Simulation summary

Crystal, Symmetry, Case, Method, Remark, Result
atomic chlorine on the Si-terminated (011) face of RhSi with the MnP structure (lattice axes b < a < c), -, 1.58 nm² surface supercell, optB88-vdW//rev-vdW-DF2, not checked against measurements, "ΔE_f per adsorbate at 8.8 nm^-2 vs. Cl2(g), mean -1.87 eV; ΔE_f per adsorbate at 10.1 nm^-2 vs. Cl2(g), mean -1.81 eV"
SiCl2F2 adsorbed on Si-terminated NiSi2(111), -, -, detailed balance with unit sticking on optB88-vdW//rev-vdW-DF2, the same calculation in rev-vdW-DF2 missed its lab check on binding energies, "desorption rate constant at 200 °C, log10(k/s⁻¹) 12.2; desorption rate constant at 300 °C, log10(k/s⁻¹) 12.8; desorption rate constant at 400 °C, log10(k/s⁻¹) 13.1"
α-In2Se3 bilayer with inward-facing fourfold-coordinated sides along the AcBbA BcCaB → AcBbA CaAbC sliding path, -, "under +1% biaxial strain, stacking listed bottom to top, anions in uppercase", optB86b-vdW, "not checked against measurements; a layer's own planes slip at some shifts, so it may keep its form only by symmetry; sensitive to the choice of valence shells; a change to the β form may be easier than sliding", barrier to relative in-plane translation of the layers 22.41 meV per unit cell; sliding energy barrier per unit area 1.549 meV Å⁻²
first transition state in the aqueous cleavage of the B-O bond of B(OH)2-OSi(OH)3 (a cluster model of borosilicate glass) by water (helped by F⁻), -, "3 further explicit waters, etchant at 1 mol/L, associative path; at this point: B-O forms", ωB97M-V/SMD//B3LYP-D4, -, B–O(leaving group) Wiberg bond index 0.90; IAO atomic charge at the B centre 0.91 e; IAO atomic charge on the departing O atom -0.89 e; WBI of the forming B–O bond 0.28
CH4 on hydroxylated β-Ga2O3(010) with 5.8 μ1-OH and 5.8 bridging OH per nm², -, "non-dissociative adsorption, θ = 0.73 nm⁻²", ωB97M-V//r²SCAN+rVV10, not checked against measurements, binding energy to the surface (negative if bound) -0.26 eV
"Pd/1H-NbS2 free-standing monolayer with one S2 double vacancy, both S atoms of a column removed (one Pd atom)", -, "adatom at its adsorption site, supercell with 46 sheet atoms", rev-vdW-DF2, -, work function Φ from the vacuum level on the atom's side 5.98 eV
the gas-phase dissociation TiCl2(NMe2)⁺ → TiCl2 + NMe2⁺, -, -, ωB97M-V//ωB97X-D3(BJ), "not checked against measurements; unsure, as CCSD(T) disagrees; a ground state's spin is unsure; the ion is taken intact, though it has a lower isomer", ΔE_diss(0 K) 4.39 eV
InGaZnO4, P2/m, "Al on Ga's site next to a vacancy of O, Ga and Zn ordered in rows, charge 0, on the O site with 2 Ga at 1.88 to 2.15 Å and 2 Zn at 1.97 Å, atom: Ga with 4 O at 1.95 to 2.23 Å, 1.6 Å from the defect", r²SCAN ΔSCF, "such values missed their lab check, which had only other elements", "ΔBE(Ga 2p) vs. defect-free bulk -0.38 eV; Ga 2p BE shift due to initial-state effects, relative to the perfect lattice 0.18 eV; final-state term of the Ga 2p CLS (referenced to the defect-free bulk) -0.56 eV"